First-principles data

Task: estimate the derived from r²SCAN and from AFQMC on cohesion (with the RPA's size correction) result for tetragonal KLiZnS₂ (space group I4̄m2).
Answer: volumetric cohesive energy from auxiliary-field quantum Monte Carlo 0.1614 eV/Å³

Task: estimate the derived from r²SCAN and from AFQMC on cohesion (with the RPA's size correction) result for hexagonal WN₂ (space group P6₄22).
Answer: volumetric cohesive energy from auxiliary-field quantum Monte Carlo 0.2997 eV/Å³

Task: estimate the derived from r²SCAN and from AFQMC on cohesion (with the RPA's size correction) result for xenotime-type ScAsO₄.
Answer: volumetric cohesive energy from auxiliary-field quantum Monte Carlo 0.4812 eV/Å³

Q: What does derived from r²SCAN and from AFQMC on cohesion (with the RPA's size correction) give for monoclinic LiCaMgSiN₃ (space group C2/m)?
A: The volumetric cohesive energy from auxiliary-field quantum Monte Carlo is 0.4034 eV/Å³.

Task: estimate the derived from r²SCAN and from AFQMC on cohesion (with the RPA's size correction) result for monoclinic Mg₂Si₂AsP₃ (space group C2).
Answer: volumetric cohesive energy from auxiliary-field quantum Monte Carlo 0.1753 eV/Å³

Q: What does derived from r²SCAN and from AFQMC on cohesion (with the RPA's size correction) give for tetragonal BeCdSi₂P₄ (space group I4̄2m)?
A: The volumetric cohesive energy from auxiliary-field quantum Monte Carlo is 0.2049 eV/Å³.

Q: What does derived from r²SCAN and from AFQMC on cohesion (with the RPA's size correction) give for trigonal CaAg₂S₂ (space group P3̄m1)?
A: The volumetric cohesive energy from auxiliary-field quantum Monte Carlo is 0.1786 eV/Å³.